{"compound": "6-cation-layer rutile (P42/mnm) GeO₂(101) slab in vacuum", "system": "2×1 cell, with 1 × (O replaced by 2 F) on each face per 46 Å² cell", "method": "r2SCAN+rVV10", "remark": "not checked against measurements; rough", "E(triplet) − E(singlet) [eV]": 3.9}